Calculated properties

With ωB97X-D3(BJ), we obtain for the transition state of the gas-phase addition WO2Cl2 + H2 → W(OH)2Cl2 (singlet path) a H···H distance (breaking bond) of 1.11 angstrom, a MBO(H–H) for the bond being broken of 0.41 and an incipient H–O bond distance of 1.24 angstrom.
With RPBE//rev-vdW-DF2, we obtain for scission of surface-bound MoO(OH) into surface-bound MoO and OH on Mo(111) (remark: this method puts whole depositions too far uphill) a reaction energy for separately adsorbed reactants and products of 0.24 eV.
Calculations on an O atom (bonded to 1 In and 2 Ga at 1.81 to 2.09 Å) in amorphous InGaZnO₄ (a-InGaZnO₄) (defect-free, quenched sample 5) with r2SCAN (remark: such values missed their lab check; a learned potential made the glass) yield a NQCC C_Q for ¹⁷O of 5.40 MHz and an EFG asymmetry parameter η of 0.58.
Calculations on the isolated neutral As–Bi diatomic system (lowest electronic state found, the interaction energy over the bare nuclei's repulsion) with scalar-relativistic r2SCAN (remark: not checked against measurements) yield a screening function at an interatomic distance of 0.35 Å of 0.0837, a screening function at an interatomic distance of 0.4 Å of 0.0661, a screening function at an interatomic distance of 0.45 Å of 0.0526, a screening function at an interatomic distance of 0.5 Å of 0.0417, a screening function at an interatomic distance of 0.6 Å of 0.0268 and a screening function at an interatomic distance of 0.7 Å of 0.0182.